outward diffusion of O at the Ru(10-10) surface, the most weakly bound atom of an adsorbed layer of 4.3 O atoms/nm² (3 per cell), with the others left on the surface, from its most stable site up to 2.15 Å deep to that on the surface by RPBE + harmonic transition-state theory on rescaled rev-vdW-DF2 geometries and vibrations (remark: not checked against measurements; rough, as the saddle is mainly a motion of other atoms; the saddle leads to a state with another adatom moved; almost no barrier, so only a formal rate) -> log10 of the rate constant in s⁻¹ (200 °C) 13.0, log10 of the rate constant in s⁻¹ (300 °C) 13.1, log10 of the rate constant in s⁻¹ (400 °C) 13.1
vitreous ZnSnO<sub>3</sub>, reaction Zn-O + H2 → Zn-H + H-O of one molecule with one Zn-O bond, at one 2.07 Å bond chosen for a low-energy saddle point, where the Zn under attack has 4 O neighbours and the leaving O has 3 Zn and 1 Sn, its other bonds lying at 97°, 111° and 125° to this one by transition-state theory on r²SCAN+rVV10 (remark: not checked against measurements; a learned potential made the glass; other bonds change too; may be several orders of magnitude too high; the search is unsure in glasses with a metal; reducing the cations instead may be far more favourable; no tunnelling or back reaction) -> log10 of the rate constant in s⁻¹ (once the molecule is beside the bond, 25 °C) 7.5
F diffusion into the Ni/Si-terminated NiSi(111) surface, in the b < a < c setting, the least strongly adsorbed atom of 10.4 F atoms/nm² (8 atoms/cell), the others still on the surface, from the most stable adsorbed site to the most stable site in the top 2.15 Å by rev-vdW-DF2 + harmonic transition-state theory (remark: not checked against measurements; metastable, as a structure with a displaced host atom lies lower; the saddle leads to a state with another adatom moved) -> log10 of the rate constant in s⁻¹ (200 °C) -22.0, log10 of the rate constant in s⁻¹ (300 °C) -15.9, log10 of the rate constant in s⁻¹ (400 °C) -11.7
amorphous Nb2O5, reaction Nb-O + NH3 → Nb-NH2 + H-O of one molecule with one Nb-O bond, at one 3.39 Å bond picked for a low transition state, with the attacked Nb bonded to 5 O, and the leaving O to 2 Nb at angles of 113° and 134° to the bond by transition-state theory on r²SCAN+rVV10 (remark: not checked against measurements; a learned potential made the glass; other bonds change too; the search is unsure in glasses with a metal; includes the molecule's move from another atom, where it may react more easily; the attacked bond doesn't fully break; no tunnelling or back reaction) -> log10 of the rate constant in s⁻¹ (once the molecule is beside the bond, 400 °C) 6.2, log10 of the rate constant in s⁻¹ (once the molecule is beside the bond, 900 °C) 9.1
outward diffusion of F at the Al-terminated θ-CuAl2(001) surface, the most weakly bound atom of an adsorbed layer of 5.5 F atoms/nm² (4 per cell), with the others left on the surface, from its most stable site up to 2.15 Å deep to that on the surface by BEEF-vdW + harmonic transition-state theory on rescaled rev-vdW-DF2 geometries and vibrations (remark: not checked against measurements; the saddle leads to a state with another adatom moved) -> log10 of the rate constant in s⁻¹ (200 °C) 8.2, log10 of the rate constant in s⁻¹ (300 °C) 9.0, log10 of the rate constant in s⁻¹ (400 °C) 9.6
vitreous HfSiO<sub>4</sub>, reaction Si-O + H2S → Si-SH + H-O of one molecule with one Si-O bond, one representative site, d(Si–O) = 1.62 Å, ∠Si–O–Si = 138°, attacked Si bound to 4 O, leaving O to 2 Si by transition-state theory on r²SCAN+rVV10 (remark: not checked against measurements; a learned potential made the glass; the search is unsure in glasses with a metal; no tunnelling or back reaction) -> log10 of the rate constant in s⁻¹ (once the molecule is beside the bond, 400 °C) -5.5, log10 of the rate per bond in s⁻¹ (in equilibrium with the gas at 1 bar, 400 °C) -14.3, log10 of the rate constant in s⁻¹ (once the molecule is beside the bond, 900 °C) 2.3, log10 of the rate per bond in s⁻¹ (in equilibrium with the gas at 1 bar, 900 °C) -6.0
outward diffusion of N at the ferromagnetic Ni(111) surface, the most weakly bound atom of an adsorbed layer of 4.2 N atoms/nm² (2 per cell), with the others left on the surface, from its most stable site 2.15 to 4.3 Å deep to that up to 2.15 Å deep by r²SCAN+rVV10 + harmonic transition-state theory on rescaled rev-vdW-DF2 geometries and vibrations (remark: not checked against measurements) -> log10 of the rate constant in s⁻¹ (200 °C) -6.1, log10 of the rate constant in s⁻¹ (300 °C) -2.8, log10 of the rate constant in s⁻¹ (400 °C) -0.4
outward diffusion of F at the Si/Ti-terminated Ti5Si3(0001) surface, the most weakly bound atom of an adsorbed layer of 4.2 F atoms/nm² (2 per cell), with the others left on the surface, from its most stable site 2.15 to 4.3 Å deep to that up to 2.15 Å deep by r²SCAN+rVV10 + harmonic transition-state theory on rescaled rev-vdW-DF2 geometries and vibrations (remark: not checked against measurements; the slab may have a lower magnetic state) -> log10 of the rate constant in s⁻¹ (200 °C) -13.4, log10 of the rate constant in s⁻¹ (300 °C) -8.8, log10 of the rate constant in s⁻¹ (400 °C) -5.7
O migration toward the Al/Rh-terminated (110) face of RhAl from just beneath it, initial state: most stable subsurface site down to 2.15 Å, final state: most stable surface site, 1.3 O atoms nm⁻² by r²SCAN+rVV10 + harmonic transition-state theory on rescaled rev-vdW-DF2 geometries and vibrations (remark: not checked against measurements) -> log10 of the rate constant in s⁻¹ (200 °C) 11.2, log10 of the rate constant in s⁻¹ (300 °C) 11.4, log10 of the rate constant in s⁻¹ (400 °C) 11.6
amorphous silicon oxycarbide with 9% C and no H (modelled as Si42C10O64), reaction Si-O + H2S → Si-SH + H-O of one molecule with one Si-O bond, at one 1.67 Å bond picked for a low transition state and for a low product, with the attacked Si bonded to 4 O, and the leaving O to 2 Si at an angle of 133° to the bond by transition-state theory on r²SCAN+rVV10 (remark: not checked against measurements; the glass is a bond-switching model; may be several orders of magnitude too high; no tunnelling or back reaction) -> log10 of the rate constant in s⁻¹ (once the molecule is beside the bond, 25 °C) -4.9, log10 of the rate per bond in s⁻¹ (in equilibrium with the gas at 1 bar, 25 °C) -5.0
amorphous SiO2 of low density, reaction Si-O + HCl → Si-Cl + H-O of one molecule with one Si-O bond, at one 1.63 Å bond picked as typical, with the attacked Si bonded to 4 O, and the leaving O to 2 Si at an angle of 127° to the bond by transition-state theory on r²SCAN+rVV10 (remark: not checked against measurements; the glass is a bond-switching model; may be several orders of magnitude too high; rough, as the saddle's unstable mode wasn't resolved; no tunnelling or back reaction) -> log10 of the rate constant in s⁻¹ (once the molecule is beside the bond, 25 °C) -24.3, log10 of the rate per bond in s⁻¹ (in equilibrium with the gas at 1 bar, 25 °C) -24.8
vitreous HfAl<sub>2</sub>O<sub>5</sub>, reaction Hf-O + NH3 → Hf-NH2 + H-O of one molecule with one Hf-O bond, for a single typical 2.12 Å bond, target Hf 6-fold coordinated by O, leaving O attached to 2 Al and 1 Hf at 117° and 132° to the bond by transition-state theory on r²SCAN+rVV10 (remark: not checked against measurements; a learned potential made the glass; other bonds change too; the search is unsure in glasses with a metal; includes the molecule's move from another atom, where it may react more easily; the attacked bond doesn't fully break; no tunnelling or back reaction) -> log10 of the rate constant in s⁻¹ (once the molecule is beside the bond, 400 °C) -1.9, log10 of the rate constant in s⁻¹ (once the molecule is beside the bond, 900 °C) 4.6
outward diffusion of Cl at the Al-terminated γ-TiAl(110) surface, indices of the four-atom cell, 1.5 Cl atoms/nm², from its most stable site up to 2.15 Å deep to that on the surface by r²SCAN+rVV10 + harmonic transition-state theory on rescaled rev-vdW-DF2 geometries and vibrations (remark: not checked against measurements; the slab may have a lower magnetic state; metastable, as a structure with a displaced host atom lies lower; the saddle leads to a state with a displaced host atom) -> log10 of the rate constant in s⁻¹ (200 °C) 11.4, log10 of the rate constant in s⁻¹ (300 °C) 11.7, log10 of the rate constant in s⁻¹ (400 °C) 11.9
B diffusion into the W(110) surface, boron at 1.8 atoms per nm², moving from its lowest energy minimum at depths up to 2.15 Å to its lowest at depths of 2.15 to 4.3 Å by RPBE + harmonic transition-state theory on rescaled rev-vdW-DF2 geometries and vibrations (remark: not checked against measurements) -> log10 of the rate constant in s⁻¹ (200 °C) -14.2, log10 of the rate constant in s⁻¹ (300 °C) -9.4, log10 of the rate constant in s⁻¹ (400 °C) -6.0
hydrogenated amorphous silicon carbide (a-SiC:H, 42 at.% H, Si<sub>40</sub>C<sub>44</sub>H<sub>60</sub> cell), reaction Si-C + HBr → Si-Br + H-C of one molecule with one Si-C bond, for cleavage of one typical Si–C bond of length 1.88 Å, Si center bound to 4 C, departing C bound to 2 H and 2 Si, angles at C of 107°, 108° and 111° to the bond by transition-state theory on r²SCAN+rVV10 (remark: not checked against measurements; the glass is a bond-switching model; may be several orders of magnitude too high; a higher saddle may lie on the way; no tunnelling or back reaction) -> log10 of the rate constant in s⁻¹ (once the molecule is beside the bond, 25 °C) -28.4, log10 of the rate per bond in s⁻¹ (in equilibrium with the gas at 1 bar, 25 °C) -31.5
vitreous Ga<sub>2</sub>O<sub>3</sub>, reaction Ga-O + H2S → Ga-SH + H-O of one molecule with one Ga-O bond, for one representative 2.01 Å Ga–O bond, attacked Ga coordinated by 6 O, leaving O by 3 Ga, at 107° and 131° to the breaking bond by transition-state theory on r²SCAN+rVV10 (remark: not checked against measurements; a learned potential made the glass; other bonds change too; the search is unsure in glasses with a metal; no tunnelling or back reaction) -> log10 of the rate constant in s⁻¹ (once the molecule is beside the bond, 400 °C) 11.2, log10 of the rate per bond in s⁻¹ (in equilibrium with the gas at 1 bar, 400 °C) -16.2, log10 of the rate constant in s⁻¹ (once the molecule is beside the bond, 900 °C) 12.0, log10 of the rate per bond in s⁻¹ (in equilibrium with the gas at 1 bar, 900 °C) -7.3
F ingress at the Al-terminated (110) face of Al<sub>3</sub>Ti, fluorine at 1.4 atoms per nm², moving from its lowest energy minimum at depths up to 2.15 Å to its lowest at depths of 2.15 to 5 Å by BEEF-vdW + harmonic transition-state theory on rescaled rev-vdW-DF2 geometries and vibrations (remark: not checked against measurements) -> log10 of the rate constant in s⁻¹ (200 °C) 9.1, log10 of the rate constant in s⁻¹ (300 °C) 9.7, log10 of the rate constant in s⁻¹ (400 °C) 10.1
vitreous SrTiO<sub>3</sub>, reaction Sr-O + NH3 → Sr-NH2 + H-O of one molecule with one Sr-O bond, for cleavage of one typical Sr–O bond of length 2.5 Å, Sr center bound to 8 O, departing O bound to 1 Ti and 3 Sr, angles at O of 94°, 106° and 114° to the bond by transition-state theory on r²SCAN+rVV10 (remark: not checked against measurements; a learned potential made the glass; other bonds change too; may be several orders of magnitude too high; the search is unsure in glasses with a metal; no tunnelling or back reaction) -> log10 of the rate constant in s⁻¹ (once the molecule is beside the bond, 25 °C) 1.3, log10 of the rate per bond in s⁻¹ (in equilibrium with the gas at 1 bar, 25 °C) -21.0
inward diffusion of B at the Si/Ti-terminated C54-TiSi2(131) surface, axes a < b < c, 1.4 B atoms/nm², from its most stable site up to 2.15 Å deep to that 2.15 to 4.3 Å deep by rev-vdW-DF2 + harmonic transition-state theory (remark: not checked against measurements; the saddle leads to a state with a displaced host atom) -> log10 of the rate constant in s⁻¹ (200 °C) 0.3, log10 of the rate constant in s⁻¹ (300 °C) 2.5, log10 of the rate constant in s⁻¹ (400 °C) 4.1
H in-diffusion at Rh(211) (stepped surface), inward hop of the weakest-bound adsorbed H (15.5 nm⁻², 11/cell) from its most stable surface site to the most stable site ≤2.15 Å under the surface, other adatoms remaining on top, no tunneling by RPBE + harmonic transition-state theory on rescaled rev-vdW-DF2 geometries and vibrations (remark: not checked against measurements) -> log10 of the rate constant in s⁻¹ (200 °C) 5.9, log10 of the rate constant in s⁻¹ (300 °C) 7.1, log10 of the rate constant in s⁻¹ (400 °C) 8.0
vitreous Si<sub>4</sub>O<sub>5</sub>N<sub>2</sub>, reaction Si-O + HBr → Si-Br + H-O of one molecule with one Si-O bond, for one representative 1.64 Å Si–O bond, attacked Si coordinated by 3 O and 1 N, leaving O by 2 Si, Si–O–Si angle 117° by transition-state theory on r²SCAN+rVV10 (remark: not checked against measurements; a learned potential made the glass; may be several orders of magnitude too high; rough, as the saddle's unstable mode wasn't resolved; no tunnelling or back reaction) -> log10 of the rate constant in s⁻¹ (once the molecule is beside the bond, 25 °C) -5.4, log10 of the rate per bond in s⁻¹ (in equilibrium with the gas at 1 bar, 25 °C) -36.6
F diffusion into the Al/Ir-terminated IrAl(110) surface, 3 F adatoms per cell (5.9 per nm²), the least tightly bound one going from its lowest-energy adsorbed state to its lowest-energy absorbed state up to 2.15 Å deep, the rest staying on the surface by BEEF-vdW + harmonic transition-state theory on rescaled rev-vdW-DF2 geometries and vibrations (remark: not checked against measurements; a whole plane shifted sideways, so it may depend on the slab's size; the saddle leads to a state with another adatom moved) -> log10 of the rate constant in s⁻¹ (200 °C) -43.1, log10 of the rate constant in s⁻¹ (300 °C) -33.5, log10 of the rate constant in s⁻¹ (400 °C) -26.9
H out-diffusion at the Mo(111) surface, 9.7 atoms of H per nm² adsorbed (5 per cell), weakest-bound atom's move from its most favourable site 2.15–4.3 Å below the surface to its most favourable site at most 2.15 Å below, the others remaining on the surface, no tunnelling contribution by BEEF-vdW + harmonic transition-state theory on rescaled rev-vdW-DF2 geometries and vibrations (remark: not checked against measurements) -> log10 of the rate constant in s⁻¹ (200 °C) 11.7, log10 of the rate constant in s⁻¹ (300 °C) 12.0, log10 of the rate constant in s⁻¹ (400 °C) 12.2
vitreous GeSe, reaction Ge-Ge + HCl → Ge-Cl + H-Ge of one molecule with one Ge-Ge bond, bond length 2.5 Å at one typical site, Ge under attack bonded to 3 Se and 1 Ge, leaving Ge to 4 Ge, inclined 82°, 107° and 112° to the bond by transition-state theory on r²SCAN+rVV10 (remark: not checked against measurements; a learned potential made the glass; other bonds change too; may be several orders of magnitude too high; no tunnelling or back reaction) -> log10 of the rate constant in s⁻¹ (once the molecule is beside the bond, 25 °C) -3.9, log10 of the rate per bond in s⁻¹ (in equilibrium with the gas at 1 bar, 25 °C) -21.2